Calculated properties

At the HSE06 level, ScIn3O6 in No. 187 shows a crystal density of 6.146 g cm⁻³, a mean nearest-neighbor separation of 2.106 Å, a cell length a of 3.474 Å, a c lattice constant of 12.55 Å and an average distance from the In site to its first coordination shell of 2.191 Å. According to r²SCAN, LaAuGa6 in P4/mmm (at 15 GPa) has a theoretical Eg of 0.00 eV. According to r²SCAN, Ti6CSb in R-3 has a DOS within ~0.2 eV of EF of 0.579 states/eV per atom. At the PBEsol+DMFT level, Ni6Ga4AlIn in I4/mmm shows a max. long-lived d moment (PM state) of 0.033 μB, a maximum instantaneous local moment of a d shell of 0.961 μB and a quasiparticle mass renormalisation of 1.198. At the r²SCAN level, Ta5V in Cmmm (+1.5% biaxial strain in the (010) plane) shows a min. optical phonon freq. at Γ (imag. as negative) of 78.47 1/cm. At the SevenNet-l3i5 (machine-learned potential) level, BaMgAl3 in No. 119 (uniaxial strain ε = +1% along [100]) shows a strain energy per atom of 0.349 meV/atom and an applied uniaxial stress (σ > 0 for tension) of 0.444 GPa. According to PET-OMAD-S (machine-learned potential), TaNbCuAl3 in No. 160 has a Voigt–Reuss–Hill shear modulus of 100.4 GPa, a Young's modulus (Voigt–Reuss–Hill average) of 245.4 GPa, a single-crystal elastic constant C11 of 276.8 GPa, a single-crystal elastic constant C12 of 71.56 GPa, a single-crystal elastic constant C13 of 80.34 GPa and a single-crystal elastic constant C33 of 307.8 GPa. According to r2SCAN+D3(BJ), Sn4S5 in No. 87 (biaxial ε∥ = -1.2%, (110) plane) has a theoretical Eg of 0.00 eV. According to PBEsol, HgMnPd in No. 129 (remark: not the ground state) has a DOS within ~0.2 eV of EF of 0.688 states/eV per atom, a DOS spin polarization near EF of 51.03 %, a single-crystal elastic constant C11 of 167.4 GPa, a single-crystal elastic constant C12 of 86.47 GPa, a single-crystal elastic constant C13 of 99.34 GPa and a single-crystal elastic constant C33 of 127.1 GPa. According to PBEsol, SrNi2In3 in No. 191 (remark: without LO-TO splitting) has a highest-frequency Γ mode without LO–TO splitting of 226 1/cm. At the PBEsol level, K2NaAu3C6 in C2/m shows an electron band mass of 0.36 m0. According to PET-MAD-S 1.6 (machine-learned potential), KAlSe2 in No. 5 has an elastic-constant Debye temperature TD of 148.9 K. According to MACE-MPA-0 (machine-learned potential), Ba2TaSnO6 in No. 123 (uniaxial strain ε = -1.5% along [110]) has a strain energy per atom of 2.000 meV/atom and an applied uniaxial stress (σ > 0 for tension) of -2.854 GPa. At the r²SCAN level, SrNiSi in No. 129 shows a DOS within ~0.2 eV of EF of 0.573 states/eV per atom. At the PBEsol level, Zr4LiCu in No. 65 shows an elastic-constant Debye temperature TD of 333.0 K. At the PBEsol level, W3Mo in No. 63 shows a volume of 15.6 Å3/atom.